First-principles data

DFT (r2SCAN) run on monoclinic Ag5CrGa5Mn4Te15 (No. 8), temperature: 300 finished: r2SCAN four-phonon scattering fraction for heat-carrying modes at 300 K = 19 %, phonon mean free path at which the normalized cumulative κ_L reaches 0.5 (BTE with r2SCAN, T = 300 K) = 64.4 nm
DFT (r2SCAN) run on HoOs3IrP12 (R-3), temperature: 300 finished: r2SCAN four-phonon scattering fraction for heat-carrying modes at 300 K = 11 %, phonon mean free path at which the normalized cumulative κ_L reaches 0.5 (BTE with r2SCAN, T = 300 K) = 14.3 nm